{"formula": "slab model of the orthorhombic Pca21 Hf0.5Zr0.5O2 (111) surface (free-standing, 6 cation layers)", "case": "polar axis c, Hf and Zr in alternate planes, with 1 × (OH⁻ added on the positive face and H⁺ added on the negative face), doped with 1 Sr for Hf and 1 O vacancy per 45 Å² cell, dopants in the middle layers", "xc": "r²SCAN+rVV10", "remark": "not checked against measurements; the doped film is only metastable; includes a rearrangement of a face; sensitive to the arrangement of H; its sign can depend on which middle layer the dopants took", "doping-induced change in the vacuum level difference (positive polar surface minus negative polar surface) [eV]": 1.06}
{"formula": "a free-standing (101) film of 6 cation layers cut from tetragonal (P42/nmc) HfO2", "case": "indexed on a 3.6 × 3.6 × 5.2 Å cell, with 2 H2O taken up on each face, doped with 1 Al for Hf and 1 interstitial H per 45 Å² cell, dopants in the outermost cation layer at the face with the lower vacuum level before doping", "xc": "LDA on r²SCAN+rVV10 geometries", "remark": "not checked against measurements; the doped film is only metastable; sensitive to the arrangement of H", "doping-induced change in the vacuum-level step (face with the higher undoped vacuum level minus face with the lower) [eV]": 0.30}
{"formula": "slab model of the orthorhombic Pca21 Hf0.5Zr0.5O2 (001) surface (free-standing, 6 cation layers)", "case": "polar axis c, Hf and Zr in alternate planes, 1×2 cell, with 2 × (OH⁻ added on the positive face and H⁺ added on the negative face), doped with 2 La for Hf and 1 O vacancy per 53 Å² cell, dopants in the middle layers", "xc": "r²SCAN on r²SCAN+rVV10 geometries", "remark": "not checked against measurements; includes a rearrangement of a face; sensitive to the arrangement of H; its sign can depend on which middle layer the dopants took", "doping-induced change in the vacuum level difference (positive polar surface minus negative polar surface) [eV]": -1.24}
{"formula": "a free-standing (001) film of 6 cation layers cut from polar orthorhombic (Pca21) Hf0.5Zr0.5O2", "case": "polar axis c, Hf and Zr in alternate planes, 1×2 cell, with 2 × (OH⁻ added on the positive face and H⁺ added on the negative face), doped with 1 Zn for Hf and 1 O vacancy per 53 Å² cell, dopants in the outermost cation layer at the polarization's positive face", "xc": "LDA on r²SCAN+rVV10 geometries", "remark": "not checked against measurements; the doped film is only metastable; sensitive to the arrangement of H", "doping-induced change in the vacuum level difference (positive polar surface minus negative polar surface) [eV]": 0.06}